formula, symmetry, method, result, experiment
Mo6LiCl13, "P-1, #2", r2SCAN+U, elastic stiffness constant C11 18.0 GPa; elastic stiffness constant C12 3.5 GPa; elastic stiffness constant C13 6.7 GPa; elastic stiffness constant C22 12.6 GPa; elastic stiffness constant C23 5.6 GPa; elastic stiffness constant C33 23.0 GPa, -
AlBa3HO4, "Pnma, #62", DFT (r2SCAN), bulk modulus 72 GPa, -
Cs2CaMnF6, Fm-3m, r2SCAN+U, V/N 17.3 A^3/atom, -
TiCu3F8, "P1, #1", r2SCAN+U, energy above the convex hull 87 meV per atom; calculated density 4.22 g/cm3, -
Rh6FeNb, "P4/mmm, #123", DFT (r2SCAN), dip position in the reflection spectrum 700 nm; reflectivity at the bottom of the spectral dip 66 %, -
Sr5SiSb2, "Pnma, #62", r2SCAN+rVV10, computed minimum direct band gap with spin-orbit coupling 0.72 eV, -
Ga2Sr2Ba3, "C2/m, #12", DFT (r2SCAN), E_f -0.25 eV/atom, -
MgAg2F4, "Cmmm, #65", DFT (r2SCAN), average electron effective mass 0.56 m₀, -
W2Sc2Si2C, "C2/m, #12", DFT (r2SCAN), DOS(EF) 0.22 per eV per atom, -
YIrGa5, P4/mmm, DFT (r2SCAN), number of 4d electrons per yttrium atom in filled states 2.4; occupied Y 4d band centre relative to EF -3.04 eV; number of 5d electrons per iridium atom in filled states 8.1; occupied Ir 5d band centre relative to EF -3.47 eV; number of 4s electrons per gallium atom in filled states 1.1; occupied Ga 4s band centre relative to EF -6.75 eV, -
GaAg2BaS4, "I222, #23", DFT (r2SCAN), plasma energy 1.95 eV; Fermi velocity vF (rms) 2.69 ×10⁵ m/s; product of electrical resistivity ρ and carrier mean free path λ 40.3 ×10⁻¹⁶ Ω m²; minimum unscreened plasma frequency 1.74 eV; plasma frequency along the direction where it is highest 2.14 eV; ρ0λ along the best axis 33.5 ×10⁻¹⁶ Ω m², -
NP-SnPdLa, -, DFT (r2SCAN), magnitude of e²qQ/h at the Pd site 86.8 MHz; highest Pd NQR frequency 25.2 MHz; EFG tensor eigenvalue Vzz for Sn 8.74 ×10²¹ V/m²; (Vxx − Vyy)/Vzz at the Sn site 0.13, -
SmPm5N6, "C2/m, #12", DFT (r2SCAN), nearest-neighbour bond length d(Pm–N) 2.54 Å; nearest-neighbour bond length d(Sm–N) 2.54 Å, -
VTiTlCl6, "C2/c, #15", r2SCAN+U+rVV10 shifted to the HSE06 gap, long-wavelength limit of the optical refractive index n∞ 1.88; ε∞ 3.52; optical constant n at 589 nm 1.99; Δn(λ → ∞) 0.023; birefringence value (Δn) at λ = 589 nm 0.106; lowest photon energy with direct absorption coefficient α_dir ≥ 1 μm⁻¹ 2.28 eV, -
Na3B3O7H2, "Pnma, #62", DFT (r2SCAN), dE_g/dP 75.7 meV/GPa; computed band-gap deformation potential dE_g/d ln V -4.08 eV; computed logarithmic volume derivative of the minimum direct bandgap -4.26 eV; bulk modulus (K) 53.9 GPa, -
Y2O2IBr, "P4mm, #99", r2SCAN+SOC, r2SCAN band gap with spin-orbit coupling 3.85 eV, -
Ti2Mn6Ca7SrO22, "P1, #1", r2SCAN+U, magnetic polarization J 0.37 T; spin polarization P at the Fermi energy 100 %, -
Al2AgIr2CrTi2, "P-4m2, #115", DFT (r2SCAN), Ti 3d PDOS at EF (states/eV/Ti atom) 0.55; Cr 3d PDOS at EF (states/eV/Cr atom) 1.05; Ir 5d PDOS at EF (states/eV/Ir atom) 0.26; Ag 4d PDOS at EF (states/eV/Ag atom) 0.089; Al 3p PDOS at EF (states/eV/Al atom) 0.17, -
YMgB, Cmcm, DFT (r2SCAN), B–B nearest-neighbor distance 1.72 Å; nearest-neighbour bond length d(Y–B) 2.62 Å; Mg–Mg nearest-neighbor distance 3.06 Å, -
BiMg2Na2As, "P4mm, #99", DFT (r2SCAN), r²SCAN energy gap without spin-orbit interaction 0.85 eV, -
Rb4CmF10, "P-1, #2", hybrid DFT (HSE06), computed smallest valence-to-conduction band separation at the same k-point 1.23 eV; computed band gap with SOC 1.26 eV, -
manganese disulfide, "P6_3mc, #186", r2SCAN+rVV10 shifted to the HSE06 gap, no(589 nm) 4.28; refractive index for 589 nm light polarised parallel to the c-axis 3.73, "MnS2 (hauerite, Pa-3): refractive index 2.69 (single crystal, at 671 nm, lithium light), refractive index 2.58 (at 910 nm)"
MnMgNa2O4, "P2/m, #10", hybrid DFT (HSE06), largest magnitude of the magnetisation integrated over one Mn-centred atomic sphere 2.70 μ_B, -
C14 Os2Ce, "P6_3/mmc, #194", DFT (r2SCAN), mean Bader effective charge QB of Ce 1.40 e; mean Bader effective charge QB of Os -0.70 e, -
monoclinic Pb3(PO4)2, C2/c, r2SCAN+rVV10, EFG tensor eigenvalue Vzz for P 0.68 ×10²¹ V/m²; (Vxx − Vyy)/Vzz at the P site 0.61, -
Bi2Co2Hf7, "Imm2, #44", DFT (r2SCAN), resistivity–mean free path product along the worst axis 76.2 ×10⁻¹⁶ Ω m², -
InZn2Hf, "P4/mmm, #123", DFT (r2SCAN), shear elastic modulus 64.8 GPa; Young's modulus (Y) 162 GPa; Poisson's ratio 0.25; calculated density 9.93 g/cm3; bulk modulus (K) 106 GPa; universal anisotropy index (5G_V/GR + KV/KR − 6) 0.13, -
Zn4Cu2Pt3, "C2/m, #12", DFT (r2SCAN), nearest-neighbour bond length d(Pt–Zn) 2.54 Å; nearest-neighbour bond length d(Cu–Zn) 2.61 Å, -
Ta13Sn3, Amm2, DFT (r2SCAN), Ta–Ta nearest-neighbor distance 2.80 Å; nearest-neighbour bond length d(Ta–Sn) 2.84 Å, -
C24H36F3NO2, P1, r2SCAN+rVV10, density of states effective mass for electrons 5.9 m₀; 300 K effective density of conduction-band states NC 3.6e+20 cm⁻³; splitting between the lowest and second-lowest conduction bands 0.10 eV; DOS effective mass m*_DOS (holes) 17 m₀; valence band effective density of states Nv at room temperature 1.8e+21 cm⁻³; energy separation ΔE to the next valence band 0.57 eV, -
ScZr3Ru4, Pmmm, DFT (r2SCAN), V/N 17.1 A^3/atom, -
FeTlS2, "C2/m, #12", DFT (r2SCAN), absolute local spin moment on Fe including SOC 3.17 μ_B, -